Te-substituted AlSb (F-43m, 3.12% Te occupancy on the Sb site, 5.4×10²⁰ cm⁻³), periodic doping, neutral charge state, lattice vectors held at pristine r2SCAN+rVV10 values, SOC off / TASK on r²SCAN geometries (remark: not checked against measurements) / shift of the valence band edge on doping (aligned at the host's cores) -0.057 eV / spectral weight kept by the valence band edge 99 % / share of the valence band edge on Te 1.2 % / shift of the conduction band edge on doping (aligned at the host's cores) -0.083 eV / spectral weight kept by the conduction band edge 92 % / share of the conduction band edge on Te 4.3 %
Fd-3m Ge_(1−x)Be_x with x = 0.781% (3.4×10²⁰ substitutional Be atoms per cm³), periodic charge-neutral doping, pristine r2SCAN lattice constants, SOC not included, using the L-valley conduction band edge / r2SCAN meta-GGA (remark: not checked against measurements) / shift of the valence band edge on doping (aligned at the host's cores) 0.080 eV / spectral weight kept by the valence band edge 97 % / share of the valence band edge on Be 1.2 % / shift of the conduction band edge on doping (aligned at the host's cores) 0.043 eV / spectral weight kept by the conduction band edge 98 % / share of the conduction band edge on Be 0.2 %
Tl-substituted InP (F-43m, 3.12% Tl occupancy on the In site, 6.1×10²⁰ cm⁻³), periodic doping, neutral charge state, lattice vectors held at pristine r2SCAN+rVV10 values, SOC off / r2SCAN meta-GGA (remark: not checked against measurements) / shift of the valence band edge on doping (aligned at the host's cores) 0.014 eV / spectral weight kept by the valence band edge 100 % / share of the valence band edge on Tl 1.0 % / shift of the conduction band edge on doping (aligned at the host's cores) -0.048 eV / spectral weight kept by the conduction band edge 98 % / share of the conduction band edge on Tl 3.4 %
InSb (F-43m) with Si on 6.25% of the In sites (9.0×10²⁰ cm⁻³), periodic array of neutral dopants, at the undoped r2SCAN+rVV10 lattice, no spin-orbit coupling / r2SCAN meta-GGA (remark: not checked against measurements; the doped cell's gap is inverted) / shift of the valence band edge on doping (aligned at the host's cores) -0.092 eV / spectral weight kept by the valence band edge 96 % / share of the valence band edge on Si 0.5 % / shift of the conduction band edge on doping (aligned at the host's cores) -0.253 eV / spectral weight kept by the conduction band edge 92 % / share of the conduction band edge on Si 4.0 %
InAlP2(P-4m2):Te_P 6.25%, 1.4×10²¹ cm⁻³, periodically doped ordered alloy, neutral impurities, r2SCAN cell parameters from before doping, excluding SOC / HSE06 on r²SCAN geometries (remark: not checked against measurements) / shift of the valence band edge on doping (aligned at the host's cores) -0.065 eV / spectral weight kept by the valence band edge 99 % / share of the valence band edge on Te 7.2 % / shift of the conduction band edge on doping (aligned at the host's cores) -0.180 eV / spectral weight kept by the conduction band edge 89 % / share of the conduction band edge on Te 2.5 %
2H-MoSe2 (P63/mmc) with I on 6.25% of the Se sites (2.0×10²¹ cm⁻³), bulk layered crystal, periodic array of neutral dopants, at the undoped r2SCAN+rVV10 lattice, no spin-orbit coupling / HSE06 on r²SCAN+rVV10 geometries (remark: not checked against measurements; its carriers are neither clearly free nor bound) / shift of the valence band edge on doping (aligned at the host's cores) -0.026 eV / spectral weight kept by the valence band edge 94 % / share of the valence band edge on I 0.4 %
Cd-substituted GaP (F-43m, 3.12% Cd occupancy on the Ga site, 7.7×10²⁰ cm⁻³), neutral dopants on a regular lattice, r2SCAN cell of the dopant-free crystal, SOC off / TASK on r²SCAN geometries (remark: not checked against measurements) / shift of the valence band edge on doping (aligned at the host's cores) 0.140 eV / spectral weight kept by the valence band edge 91 % / share of the valence band edge on Cd 3.6 % / shift of the conduction band edge on doping (aligned at the host's cores) 0.064 eV / spectral weight kept by the conduction band edge 97 % / share of the conduction band edge on Cd 0.8 %
4H-SiC (P63mc) doped with titanium to 3.0×10²¹ cm⁻³ (6.25% of the silicon sites), charge-neutral periodic doping, quasicubic site bonded to 4 carbon atoms, cell fixed to the undoped r2SCAN lattice, dopant site symmetry 3m, no spin-orbit interaction / TASK on r²SCAN geometries (remark: not checked against measurements; another form is close in energy, and other methods may prefer it) / shift of the valence band edge on doping (aligned at the host's cores) -0.144 eV / spectral weight kept by the valence band edge 86 % / share of the valence band edge on Ti 0.9 % / shift of the conduction band edge on doping (aligned at the host's cores) -0.071 eV / spectral weight kept by the conduction band edge 77 % / share of the conduction band edge on Ti 29 %
2H-MoS2 (P63/mmc) with Zr on 12.5% of the Mo sites (2.3×10²¹ cm⁻³), bulk layered crystal, periodic array of neutral dopants, at the undoped r2SCAN+rVV10 lattice, no spin-orbit coupling / TASK on r²SCAN+rVV10 geometries (remark: not checked against measurements) / shift of the valence band edge on doping (aligned at the host's cores) 0.361 eV / spectral weight kept by the valence band edge 80 % / share of the valence band edge on Zr 7.3 % / shift of the conduction band edge on doping (aligned at the host's cores) 0.099 eV / spectral weight kept by the conduction band edge 84 % / share of the conduction band edge on Zr 0.6 %
Nb-substituted cubic SrTiO3 (Pm-3m) ([Nb] = 1.0×10²¹ cm⁻³, 6.25% of Ti sites), neutral dopants on a regular lattice, r2SCAN cell of the dopant-free crystal, SOC off / HSE06 on r²SCAN geometries (remark: not checked against measurements; forms that distort the whole host were lower) / shift of the valence band edge on doping (aligned at the host's cores) -0.072 eV / spectral weight kept by the valence band edge 100 % / share of the valence band edge on Nb 0.0 % / shift of the conduction band edge on doping (aligned at the host's cores) -0.021 eV / spectral weight kept by the conduction band edge 97 % / share of the conduction band edge on Nb 7.1 %
La-doped cubic SrTiO3 (Pm-3m) with 3.7% of the Sr sites substituted (6.2×10²⁰ cm⁻³), neutral dopants on a regular lattice, r2SCAN cell of the dopant-free crystal, SOC off / r2SCAN meta-GGA (remark: not checked against measurements; forms that distort the whole host were lower) / shift of the valence band edge on doping (aligned at the host's cores) -0.035 eV / spectral weight kept by the valence band edge 100 % / share of the valence band edge on La 0.1 % / shift of the conduction band edge on doping (aligned at the host's cores) 0.036 eV / spectral weight kept by the conduction band edge 100 % / share of the conduction band edge on La 0.1 %
Si-doped BP (F-43m, 3.12% of B sites substituted, 1.3×10²¹ cm⁻³), neutral dopants on a regular lattice, r2SCAN cell of the dopant-free crystal, SOC off / r2SCAN meta-GGA (remark: not checked against measurements) / shift of the valence band edge on doping (aligned at the host's cores) -0.048 eV / spectral weight kept by the valence band edge 99 % / share of the valence band edge on Si 1.2 % / shift of the conduction band edge on doping (aligned at the host's cores) -0.119 eV / spectral weight kept by the conduction band edge 99 % / share of the conduction band edge on Si 3.3 %
GaN (P63mc) with B on 2.78% of the Ga sites (1.2×10²¹ cm⁻³), periodic array of neutral dopants, at the undoped r2SCAN lattice, no spin-orbit coupling / HSE06 on r²SCAN geometries (remark: not checked against measurements) / shift of the valence band edge on doping (aligned at the host's cores) 0.026 eV / spectral weight kept by the valence band edge 96 % / share of the valence band edge on B 0.1 % / shift of the conduction band edge on doping (aligned at the host's cores) -0.035 eV / spectral weight kept by the conduction band edge 98 % / share of the conduction band edge on B 0.9 %
Se-substituted SiGe (F-43m, 1.56% Se occupancy on the Si site, 3.7×10²⁰ cm⁻³), periodically doped ordered alloy, neutral dopants in the -43m-symmetric configuration, cell held at the pristine r2SCAN size and shape, no spin-orbit interaction / r2SCAN meta-GGA (remark: not checked against measurements; its carriers are neither clearly free nor bound) / shift of the valence band edge on doping (aligned at the host's cores) -0.045 eV / spectral weight kept by the valence band edge 98 % / share of the valence band edge on Se 0.9 %
Sn-doped BP (F-43m, 3.12% of B sites substituted, 1.3×10²¹ cm⁻³), neutral dopants on a regular lattice, r2SCAN cell of the dopant-free crystal, SOC off / HSE06 on r²SCAN geometries (remark: not checked against measurements) / shift of the valence band edge on doping (aligned at the host's cores) 0.036 eV / spectral weight kept by the valence band edge 94 % / share of the valence band edge on Sn 3.6 % / shift of the conduction band edge on doping (aligned at the host's cores) -0.145 eV / spectral weight kept by the conduction band edge 95 % / share of the conduction band edge on Sn 5.2 %
α-Ga2O3 (R-3c) with Zr on 6.25% of the Ga sites (2.6×10²¹ cm⁻³), periodic array of neutral dopants, at the undoped r2SCAN lattice, no spin-orbit coupling / r2SCAN meta-GGA (remark: not checked against measurements) / shift of the valence band edge on doping (aligned at the host's cores) -0.132 eV / spectral weight kept by the valence band edge 92 % / share of the valence band edge on Zr 0.2 % / shift of the conduction band edge on doping (aligned at the host's cores) 0.138 eV / spectral weight kept by the conduction band edge 93 % / share of the conduction band edge on Zr 0.9 %